First-principles data

With DFT (PBEsol), we obtain for v(Pt) (q = 0) (site 5 of 5) in NbMnPt₁₄ (P4/mmm, No. 123) (32-atom simulation cell) a D(E) averaged from about 0.4 eV below to about 0.4 eV above E_F of 1.011 states/eV per atom, a spin polarization near E_F of 9.57 % and a maximum local spin moment of 3.730 Bohr magnetons. Calculations on Ga2In2B2AsSb5 (Pmm2) with BEEF-vdW yield a D(E) averaged from about 0.4 eV below to about 0.4 eV above E_F of 0.054 states/eV per atom. Calculations on Ta(Ti) (q = 0) (site 3 of 3) in Ti₃TaWC₅ (R3m, No. 160) (40-atom simulation cell) with r2SCAN meta-GGA yield a D(E) averaged from about 0.4 eV below to about 0.4 eV above E_F of 0.260 states/eV per atom. Calculations on La₅GaAl₂ (I4/mcm, No. 140) with vdW-DF2 yield a D(E) averaged from about 0.4 eV below to about 0.4 eV above E_F of 1.137 states/eV per atom. With r2SCAN meta-GGA, we obtain for Sc(Lu) in LuIr₃B₂ (P6/mmm, No. 191) (1 out of 6) a D(E) averaged from about 0.4 eV below to about 0.4 eV above E_F of 0.304 states/eV per atom. With DFT-LDA, we obtain for v(Sc) (q = 0) in ScCoH₃ (Cmcm, No. 63) (40-atom simulation cell) (remark: doubtful: the average over energy may be far from the value at the Fermi level itself, and can even change the other way) a D(E) averaged from about 0.4 eV below to about 0.4 eV above E_F of 0.270 states/eV per atom. Calculations on v(Ir) (q = 0) in ZrTaIr₂ (P4/mmm, No. 123) (32-atom simulation cell) with DFT (PBEsol) yield a D(E) averaged from about 0.4 eV below to about 0.4 eV above E_F of 0.770 states/eV per atom. With DFT (PBEsol), we obtain for a neutral Al vacancy (next to 9 Al, 2 Ca and 1 Rh) in CaRhAl11 (P-1) (26-atom cell) a D(E) averaged from about 0.4 eV below to about 0.4 eV above E_F of 0.378 states/eV per atom.